## Cu(P(CH3)3)(acac) adsorbed on Al/Cu-terminated θ-CuAl2(101), acac: acetylacetonate
rev-vdW-DF2 results
remark: this method missed its lab check on binding energies; some starts fell apart, so it may be short-lived
harmonic free energy of adsorption at 10 Pa (200 °C): -1.20 eV
harmonic free energy of adsorption at 10 Pa (300 °C): -0.90 eV
harmonic free energy of adsorption at 10 Pa (400 °C): -0.61 eV

## bare (100) face of TiN, Cl atom (in Cl4Ta; bonded to Ta, and to Ti of the surface; one of 4 alike) of the adsorbed product of the step TaCl5 → TaCl4* + Cl*, coverage 0.86 per nm²
r2SCAN on r2SCAN+rVV10 geometries results
remark: the product may have lower forms
Bader charge of Cl (ground state): -0.65 e
Bader charge of Cl (with the core hole, counting its charge): -0.06 e
adsorbate's gain of Bader electrons with the core hole (which overstates the charge transfer): 0.74
range of the initial-state Cl 2p3/2 shifts over the like atoms (highest less lowest): 0.10 eV

## gaseous GeCp(OH), name: (cyclopentadienyl)(hydroxo)germanium
binary-encounter-Bethe (BEB) theory on G0W0 levels//ωB97X-D3(BJ) results
remark: this method missed its lab check
peak total electron-impact ionization cross section: 17.9 Å²

## In1 P1, P-site vacancy neighboring substitutional Be on the In site, in its lowest form at each charge
HSE06 results
change in formation energy at a hydrostatic volume change of -1.5% (charge +2, Fermi level at the valence band top): 21 meV
change in formation energy at a hydrostatic volume change of +1.5% (charge +2, Fermi level at the valence band top): -30 meV
change in formation energy at -2% biaxial strain in the (001) plane in the most favourable orientation (charge +2, Fermi level at the valence band top): 140 meV
change in formation energy at +2% biaxial strain in the (001) plane in the most favourable orientation (charge +2, Fermi level at the valence band top): 187 meV
change in formation energy at -1% strain under uniaxial stress along [110] in the most favourable orientation (charge +2, Fermi level at the valence band top): 92 meV
change in formation energy at +1% strain under uniaxial stress along [110] in the most favourable orientation (charge +2, Fermi level at the valence band top): 38 meV

## single-atom B on monolayer h-BN
r2SCAN+rVV10 results
distance to the nearest N atom (at its lowest site): 1.61 Å
height above the clean surface's outermost atom (at its lowest site): 1.86 Å
Bader charge (at its lowest site): 0.31 e
magnitude of its Hirshfeld spin moment (at its lowest site): 0.54 μB

## TaF5 adsorbed on Si-terminated TaSi2(10-12) precovered with 11.8 Si per nm², 1.53 nm² cell
rev-vdW-DF2 results
net Bader charge on the adsorbate: -0.30 e
work function change on adsorption: 0.70 eV
highest harmonic wavenumber of the adsorbate: 662 cm-1

## amorphous GaZnO_x (Ga/Zn = 1/1), Ga atom (bonded to 4 O; 3.68 Å from the defect) at an O vacancy (charge +2; the missing O was bonded to 2 Ga and 1 Zn; nearest metals Ga at 3.0 Å, Zn at 3.0 Å, Ga at 3.0 Å, Ga at 3.0 Å and Ga at 3.7 Å)
LAK on r2SCAN geometries results
remark: such values missed their lab check; a learned potential made the glass; includes a lasting rearrangement of the glass
quadrupole coupling C_Q of ⁷¹Ga: -16.4 MHz

## an O vacancy with added NH near the interface of amorphous SiO2 on amorphous InGaZnO4, 0.3 Å into the amorphous SiO2 from interface 1
HSE06 results
remark: one site in one model; the passivant doesn't stay bonded at the defect
net spin moment (charge state +3): 1 μB
largest Hirshfeld spin of one atom, on N (charge state +3): 0.43 μB

## O vacancy with added N near the amorphous HfO<sub>2</sub>/amorphous SiO<sub>2</sub> interface, 1.2 Å into the amorphous HfO2 from interface 1
HISS results
remark: one site in one model; a metastable level in HSE06; includes a wider rearrangement of the stack; an unsure charge correction; the same calculation in HSE06 missed its lab check
transition level above valence band of amorphous HfO2 (+3/+2): 1.75 eV

## amorphous hydrogenated silicon carbonitride (a-SiCN:H) containing 21 at.% hydrogen (Si<sub>46</sub>N<sub>32</sub>C<sub>26</sub>H<sub>28</sub> model), reaction Si-N + H2 → Si-H + H-N of one molecule with one Si-N bond, at one 1.74 Å bond picked as typical, with the attacked Si bonded to 2 N and 2 C, and the leaving N to 3 Si at angles of 90° and 129° to the bond
PBE0-D3(BJ) on r2SCAN+rVV10 geometries results
remark: barely checked against measurements; the glass is a bond-switching model; other bonds change too; this glass's gap and easiest reactions may be those of defects; probably about 0.2 eV too low, to judge by coupled cluster on molecules; the highest of 2 saddles; the attacked bond doesn't fully break
transition-state energy (relative to the free gas and the empty glass): 2.30 eV
activation barrier (from the molecule's lowest state beside the bond): 0.95 eV

## near-interface Si dangling-bond defect backed by one Si and two O in SiO<sub>2</sub> on Si(110), 1.4 Å into the amorphous SiO2 from interface 1, total charge 0, reaction: Si-H + NH3 → Si-NH2 + H2
HISS results
remark: one path at one site in one model; an end point may not be fully relaxed; the path dips below its start; not checked against measurements
energy of the initial state relative to the neutral passivated site alone and NH3 in the gas: 1.01 eV

## gaseous Sn(OH)2, name: dihydroxotin
binary-encounter-Bethe (BEB) theory on G0W0 levels//ωB97X-D3(BJ) results
remark: this method missed its lab check
peak total electron-impact ionization cross section: 8.12 Å²

## a-InGaZnO (In:Ga:Zn = 3:1:1), Zn atom (bonded to 4 O; 3.62 Å from the defect) at an O vacancy holding one H (charge +1; as H on metal; the missing O was bonded to 3 In and 1 Zn; nearest metals In at 2.1 Å, In at 2.2 Å, Zn at 2.6 Å, In at 2.7 Å and Zn at 2.9 Å)
LAK on r2SCAN geometries results
remark: such values missed their lab check; a learned potential made the glass
quadrupole coupling C_Q of ⁶⁷Zn: 15.0 MHz

## Ga1 N1, substitutional Be on the Ga site neighboring substitutional As on the N site, charge 0, spin 1/2, about Cs symmetry, nucleus: Ga with 4 N at 1.94 to 1.95 Å, 4.77 Å from the atom with the most spin, mean of 2 alike
PBEsol on HSE06 geometries results
net spin on the atom (in its Voronoi cell): 0.010 electrons

## gaseous HfCp2(OMe)2, name: bis(cyclopentadienyl)dimethoxohafnium
binary-encounter-Bethe (BEB) theory on G0W0 levels//ωB97X-D3(BJ) results
remark: not checked against measurements
total electron-impact ionization cross section at 10 eV: 0.888 Å²
total electron-impact ionization cross section at 12 eV: 2.92 Å²
total electron-impact ionization cross section at 15 eV: 6.87 Å²
total electron-impact ionization cross section at 20 eV: 15.1 Å²
total electron-impact ionization cross section at 30 eV: 27.1 Å²
total electron-impact ionization cross section at 50 eV: 36.8 Å²

## Ce-substituted α-Ga<sub>2</sub>O<sub>3</sub> (R-3c, 1.56% Ce on the Ga site, 6.5×10²⁰ cm⁻³), periodic array of neutral dopants, at the undoped r2SCAN lattice, no spin-orbit coupling
r2SCAN results
remark: not checked against measurements; one dopant per cell can't show mixed charge states; dopant states pin the Fermi level, so the carrier count is an estimate
number of free electrons per dopant: 0.25